{"formula": "Na3HF2", "sg": "C2/m", "xc": "DFT (PBE)", "minimum interatomic distance [Å]": 2.345}
{"formula": "ZrTiO4", "sg": "C2", "xc": "DFT (PBEsol)", "minimum interatomic distance [Å]": 1.888}
{"formula": "TeSe", "sg": "C2", "xc": "DFT (PBEsol)", "minimum interatomic distance [Å]": 2.660}